DFT results

1. Ag$_{10}$Te$_4$SeS (C2, #5): PET-OMAD-S (machine-learned potential) formation energy 0.0 eV atom⁻¹
2. IrRhNi$_2$ (I-4m2, #119), platinum atom occupying an iridium lattice site ($\mathrm{Pt_{Ir}}$), 1 of 9 replaced: BEEF-vdW D(E) averaged from about 0.4 eV below to about 0.4 eV above E$_F$ 1.536 states/eV per atom
3. (10-10)-oriented Ti$_2$Ni$_3$Cu$_3$ surface (R32, #155), d$_{slab}$ = 3.9 Å: DFT (PBEsol) D(E) averaged from about 0.2 eV below to about 0.2 eV above E$_F$ 0.818 states/eV per atom
4. Ag$_2$B$_2$SSe$_3$ (C2, #5): hybrid DFT (HSE06) shortest interatomic contact 1.921 angstrom
5. Zr$_6$N$_6$TeS$_2$ (P-31m, #162): HISS CBM effective mass 0.39 mₑ
6. InAu$_2$SbBi$_2$ (Cm, #8): DFT (PBEsol) a-axis lattice constant 8.248 angstrom, unit-cell parameter b 4.736 angstrom, c 8.542 angstrom, theoretical density 11.01 g/cc, mean nearest-neighbour distance 2.897 angstrom, average distance d$_{avg}$ from In to the 4 nearest atoms 2.860 angstrom
7. MnAu$_5$Cu$_2$ (Pbam, #55), neutral copper vacancy ($\mathrm{V_{Cu}}$), supercell size: 32 atoms, reference: pure elements: MACE-MPA-0 (machine-learned potential) E$_{form}$ 0.5 eV
8. (110)-oriented MgTiTa surface (P4/nmm, #129), d$_{slab}$ = 9.2 Å: EAM (force field) surface energy γ 1.2 J m-2
9. (110)-oriented Ta$_5$Ru surface (P4/mmm, #123), d$_{slab}$ = 11.3 Å: r2SCAN+SOC (remark: doubtful: it includes the strain energy of another functional's geometry) surface energy γ 2.8 J m-2
10. V2Pt2SSe7 (Pm), neutral S-on-Se antisite (site 7 of 7), 24-atom cell: r2SCAN+D3(BJ) D(E) averaged from about 0.4 eV below to about 0.4 eV above E$_F$ 0.254 states/eV per atom, spin polarization P close to the Fermi level 60.86 %, M$_{tot}$ per cell 3.999 Bohr magnetons, highest spin moment of any atom 1.384 Bohr magnetons
11. CaMg4Ag2 (P42/mnm), neutral N interstitial, 28-atom cell: HSE03 D(E) averaged from about 0.4 eV below to about 0.4 eV above E$_F$ 0.341 states/eV per atom
12. WMo3C4 (Pmn21), (100) surface, 7.2 Å film: r2SCAN+SOC work function Φ 4.4 eV
13. Heusler NbNi$_2$Sn, neutral tin antisite on the niobium site ($\mathrm{Sn_{Nb}}$), supercell size: 32 atoms, reference: pure elements: hybrid DFT (HSE06) (remark: doubtful: it includes the strain energy of another functional's geometry) E$_{form}$ 1.3 eV
14. Ta$_5$Te$_2$, antimony atom occupying a tantalum lattice site ($\mathrm{Sb_{Ta}}$) (next to 13 Ta and 1 Te) in a sheet, 1 of 20 replaced: optB88-vdW (remark: doubtful: it includes the strain energy of another functional's geometry) substitution energy 1.1 eV
15. Ni$_6$In$_2$C (Fm-3m, #225), neutral carbon self-interstitial ($\mathrm{C_{i}}$), 36-atom simulation cell: DFT (r2SCAN) D(E) averaged from about 0.4 eV below to about 0.4 eV above E$_F$ 0.553 states/eV per atom
16. ordered In0.25Ga0.25Al0.5P (P-4m2), Cd-on-Al substitution (Cd_{Al}) (site 3 of 3), 1 out of 8: DFT (r2SCAN) a-axis lattice constant 3.937 angstrom, c 22.66 angstrom, average distance from the dopant site to its 4 nearest neighbors 2.540 angstrom, relative variation of the volume per atom 1.282 %
17. GeSi$_2$ (P6$_3$/mmc, #194), neutral silicon vacancy ($\mathrm{V_{Si}}$) (next to 4 Si), 36-atom simulation cell: DFT (r2SCAN) (remark: doubtful: the moment doesn't fit the electron count, so bands are partly filled on this k-mesh) M$_{tot}$ per cell 0.623 Bohr magnetons, highest spin moment of any atom 0.083 Bohr magnetons
18. YVO$_4$ (I4$_1$/amd, #141), tantalum atom occupying a vanadium lattice site ($\mathrm{Ta_{V}}$), x_Ta = 16.7%: hybrid DFT (HSE06) calculated largest eigenvalue gap in the neighborhood of the Fermi level 4.690 eV, calculated occupied-unoccupied gap 4.690 eV [measured: undoped YVO4 (I41/amd): band gap 3.7 eV (host lattice of activated phosphor)]
19. ordered Cd$_{0.2}$Zn$_{0.8}$Te (Cm, #8), indium atom occupying a cadmium lattice site ($\mathrm{In_{Cd}}$), 1 of 5 replaced: hybrid DFT (HSE06) (remark: doubtful: the k-mesh, or the interpolation on it, may be too coarse) calculated largest eigenvalue gap in the neighborhood of the Fermi level 1.614 eV
20. Ir$_6$Rh$_6$Ti$_3$Al (Fmm2, #42): DFT (PBEsol) speed of sound (longitudinal, polycrystalline) 5.765 km/s, isotropic aggregate V$_S$ 3.179 km/s, Θ$_D$ (elastic) 439.2 K
21. CsMgAgS$_2$ (Cmme, #67), neutral sulfur antisite on the silver site ($\mathrm{S_{Ag}}$), supercell size: 30 atoms, reference: pure elements: hybrid DFT (HSE06) (remark: doubtful: it includes the strain energy of another functional's geometry) E$_{form}$ 1.7 eV
22. (0001)-oriented Ti$_6$Al$_2$O surface (P-3m1, #164), d$_{slab}$ = 9.3 Å: SCAN work function Φ 4.5 eV
23. HfFe$_4$Al (F-43m, #216), zirconium atom occupying a hafnium lattice site ($\mathrm{Zr_{Hf}}$), 1 of 4 replaced: DFT (PBEsol) substitution energy 0.0 eV
24. NiAs-type PtSn (P63/mmc): DFT (r2SCAN) a-axis lattice constant 4.135 angstrom, c 5.479 angstrom [measured: a = 4.1, c = 5.43 Å (NiAs type)]
25. PtCoNi$_2$Ge$_4$ (Pm, #6): DFT (PBEsol) D(E) averaged from about 0.4 eV below to about 0.4 eV above E$_F$ 0.343 states/eV per atom, ΔH$_{mix}$ relative to PtNi$_3$Ge$_4$ (Pm) and PtCo$_3$Ge$_4$ (Pm) -16.44 meV per atom
26. Pt$_3$AuZn$_2$ (P4/mmm, #123): DFT (r2SCAN) a-axis lattice constant 2.860 angstrom, c 10.92 angstrom
27. MgHg$_2$SSe$_2$ (Cmc2$_1$, #36): PET-OMAD-S (machine-learned potential) formation energy -0.6 eV atom⁻¹
28. MgGa2Se2Te2 (P1): MACE-MPA-0 (machine-learned potential) formation energy -0.7 eV atom⁻¹
29. Sc2Ru3Ni (R-3m), Zr substituting for Sc, 1 in 8: r2SCAN+rVV10 D(E) averaged from about 0.4 eV below to about 0.4 eV above E$_F$ 0.797 states/eV per atom
30. Ti2TaNbC3 (R3m), neutral Ta vacancy, 28-atom cell: DFT (PBEsol) D(E) averaged from about 0.4 eV below to about 0.4 eV above E$_F$ 0.498 states/eV per atom
31. (010)-oriented Ta$_2$Co$_3$Cu$_3$ surface (Cm, #8), d$_{slab}$ = 5.4 Å: DFT (PBEsol) calculated band gap 0.0 eV
32. (100)-oriented SrPdIn$_4$ surface (P2$_1$/m, #11), d$_{slab}$ = 8.8 Å: DFT (PBEsol) work function Φ 3.4 eV